First-principles data

Ta–O bond cleavage in TaO(OH)₂-OTaO(OH)₂ (a cluster model of Ta₂O₅) by Cl⁻ in aqueous solution, 3 further explicit waters, etchant at 1 mol/L, an alternative to the lowest path found, a path on which the metal first binds the new group by PBE0-D3(BJ)/SMD//B3LYP-D4 (remark: this method missed its lab check; the metal has fewer neighbors than in many solids, so may react far more easily than its film; the metal may hold too few waters; ωB97M-V's barriers on metals are below measured ones; forms with a further bridge, which can be much lower, were left out) -> activation free energy at 25 °C (largest rise from the reactants or any earlier minimum) 60.7 kJ/mol
4H-SiC, As incorporated on the Si sublattice next to a Si vacancy, 4H polytype, charge -3, on the Si site with 4 C at 1.88 to 1.89 Å and the Si site with 4 C at 1.89 to 1.90 Å, atom: C with 3 Si at 1.77 Å, 2.1 Å from the defect by r2SCAN -> C Bader charge q (ground state) -2.65 e, change in C Bader charge relative to the perfect crystal 0.08 e